DFT results

PET-MAD-S 1.6 (machine-learned potential) run on Ti₃WSi₄ (space group Pmm2) finished: lowest q = 0 optical phonon frequency ν_opt (minus sign if imaginary) = 65.61 1/cm